Within DFT (r2SCAN), LaOTeS2 (space group P4/nmm) is found to have an unscreened free-carrier plasma energy ħω_p of 5.92 eV, a minimum principal-axis bare plasma energy ħω_p,min of 0.15 eV, a first (lowest) plasmon energy of 3.45 eV, a transparency window width above the plasmon energy of 0.00 eV, a −ε$_{1}$/ε$_{2}$ at 633 nm of 0.91 and a solar absorptivity of the opaque material of 37 %.